DFT results

r²SCAN predicts that a neutral francium vacancy (VFr) in orthorhombic Fr2Ni3S4 (Fmmm) (36-atom supercell) has a mean outward relaxation of the nearest neighbours around the defect of -0.037 Å and a maximum host-atom displacement of 0.382 Å.
r2SCAN+D3(BJ) gives a neutral tin vacancy (VSn) (site 1 of 2) in trigonal TiSn4Se10 (P-3m1) (45-atom supercell) (remark: doubtful: the cell's symmetry or starting geometry may have kept it from a lower structure) a mean outward relaxation of the nearest neighbours around the defect of -0.045 Å and a maximum host-atom displacement of 0.862 Å.
r²SCAN predicts that a neutral Ti-on-Nb antisite in TiNbGaC (P-6m2) (32-atom cell) has a mean outward relaxation of the nearest neighbours around the defect of -0.024 Å and a maximum host-atom displacement of 0.048 Å.
r²SCAN gives a neutral Cs vacancy (site 1 of 2) in Cs3KCl4 (Cmmm) (32-atom cell) a mean outward relaxation of the nearest neighbours around the defect of 0.244 Å and a maximum host-atom displacement of 0.253 Å.
GGA-PBEsol gives a neutral Ti vacancy in Sr2TiCrO6 (Fm-3m) (40-atom cell) a mean outward relaxation of the nearest neighbours around the defect of 0.199 Å and a maximum host-atom displacement of 0.279 Å.
r²SCAN gives a neutral germanium vacancy (VGe) in tetragonal AgBGeO4 (I-4) (28-atom supercell) a mean outward relaxation of the nearest neighbours around the defect of 0.414 Å and a maximum host-atom displacement of 0.855 Å.
r²SCAN gives a neutral platinum-on-lanthanum antisite defect (PtLa) in tetragonal Mg2LaPt2 (P4/mmm) (30-atom supercell) a mean outward relaxation of the nearest neighbours around the defect of -0.011 Å and a maximum host-atom displacement of 0.148 Å.
GGA-PBEsol gives a neutral As-on-In antisite (site 3 of 3) in In7AlAs8 (I-4m2) (32-atom cell) a mean outward relaxation of the nearest neighbours around the defect of -0.018 Å and a maximum host-atom displacement of 0.106 Å.
r²SCAN gives a neutral scandium vacancy (VSc) in orthorhombic ScNiAlO4 (Imma) (28-atom supercell) (remark: not the ground state) a mean outward relaxation of the nearest neighbours around the defect of 0.094 Å and a maximum host-atom displacement of 0.213 Å.
r²SCAN gives a neutral O vacancy in LaCuOTe (P4/nmm) (32-atom cell) a mean outward relaxation of the nearest neighbours around the defect of 0.073 Å and a maximum host-atom displacement of 0.074 Å.
r2SCAN+rVV10 gives a neutral tantalum vacancy (VTa) (next to 5 Se and 1 Te) in triclinic Ta2Mo2Se5Te3 (P1) (24-atom supercell) a mean outward relaxation of the nearest neighbours around the defect of 0.078 Å and a maximum host-atom displacement of 0.602 Å.
r²SCAN predicts that a neutral Nb-on-V antisite (site 2 of 2) in V2TaNbO8 (Cmm2) (24-atom cell) has a mean outward relaxation of the nearest neighbours around the defect of -0.024 Å and a maximum host-atom displacement of 0.127 Å.
r²SCAN predicts that a neutral Pb vacancy (site 2 of 2) in Pb2HfTiO6 (Cm) (30-atom cell) has a mean outward relaxation of the nearest neighbours around the defect of 0.283 Å and a maximum host-atom displacement of 0.366 Å.
r²SCAN gives a neutral germanium vacancy (VGe) (site 1 of 3) in tetragonal Sr2PtNi3Ge4 (P-4m2) (30-atom supercell) a mean outward relaxation of the nearest neighbours around the defect of 0.095 Å and a maximum host-atom displacement of 0.151 Å.
r²SCAN gives a neutral platinum vacancy (VPt) (site 2 of 4) in triclinic Pt7Cu4 (P-1) (33-atom supercell) a mean outward relaxation of the nearest neighbours around the defect of -0.049 Å and a maximum host-atom displacement of 0.078 Å.
r²SCAN gives a neutral palladium vacancy (VPd) (site 4 of 4) in tetragonal Ta2Pd9Au (P4/mmm) (24-atom supercell) a mean outward relaxation of the nearest neighbours around the defect of -0.034 Å and a maximum host-atom displacement of 0.110 Å.